Calculated properties

Cu2Hg2CdTe5 (R3m) by PET-OMAD-S (machine-learned potential) => modulus of rigidity (Hill average) 9.54 GPa, isotropic Young's modulus in the Voigt–Reuss–Hill (VRH) scheme 26.78 GPa, stiffness matrix element C11 61.23 GPa, stiffness matrix element C12 39.41 GPa, stiffness matrix element C13 34.39 GPa, stiffness matrix element C33 78.36 GPa